Computed values

According to r2SCAN+rVV10, the (103) surface of dicopper selenide (Cu2Se) (space group P43212, #96) has a γ_surf of 0.49 J/m². According to r2SCAN, for the best-conducting or the mean polarisation, NbS4 (space group P4/mcc, #124) has a first plasmon energy E_p (best-conducting or mean polarisation) of 1.35 eV. At the the Boltzmann equation for a metal (on r2SCAN's electron-phonon coupling, with PBEsol's spin-orbit correction) level, Th3Si2Se (space group Immm, #71) (spin-orbit: if heavy) shows a phonon-limited electrical resistivity at room temperature (r2SCAN, including any spin-orbit correction) of 22.95 uOhm cm, a ρ_ph(300 K) along the best-conducting direction (r2SCAN, SOC-corrected where applicable) of 18.72 uOhm cm, a ratio of worst-direction to best-direction resistivity in r2SCAN, after any SOC correction of 1.59, an electron λ_mfp (300 K, r2SCAN, any SOC correction applied) of 7.7 nm, a τ_Drude(300 K) of 12.6 fs and a ρ(300 K) for 8 nm × 8 nm wire (r2SCAN, SOC-corrected where applicable) of 28.9 uOhm cm. According to r2SCAN+rVV10, Tl2GeS4 (space group C2/m) has a cell volume per atom of 26.4 Å³/atom. At the r²SCAN level, K3Zn7TlSn6Sb10 (space group R3c) (temperature: 300) shows a maximum directional lattice thermal conductivity at room temperature from the Boltzmann transport equation with r2SCAN of 0.31 W m-1 K-1, a direction-averaged phonon thermal conductivity of the isotopically pure crystal at room temperature from the Boltzmann transport equation with r2SCAN of 0.31 W m-1 K-1, a four-phonon (4ph) share of scattering among the phonons responsible for heat transport at room temperature from the Peierls–Boltzmann equation in r2SCAN of 26.0 %, a cutoff MFP giving half of the total lattice thermal conductivity at room temperature by the BTE with the r2SCAN meta-GGA of 3.9 nm, a lattice thermal conductivity along the a axis at room temperature from the Boltzmann transport equation with r2SCAN of 0.30 W m-1 K-1 and a BTE-calculated b-direction phonon thermal conductivity κ_ph at room temperature in r2SCAN of 0.30 W m-1 K-1. At the r²SCAN level, Ti3Ag3C2 (space group R-3m, #166) shows a formation energy from the elements of -0.55 eV per atom. At the r2SCAN+U level, FeV3O8 (space group Amm2, #38) shows a crystal density of 4.58 g/cm³ and a decomposition energy (negative if stable) of 24 meV per atom. According to HSE06, La2RhIrO6 (space group C2/m, #12) has a theoretical E_g^dir of 1.87 eV.